First-principles data

* tetragonal Mo2FePt [#123]: r2SCAN meta-GGA real dielectric function ε_1(633 nm) -3.1, imaginary permittivity ε″ at 633 nm 38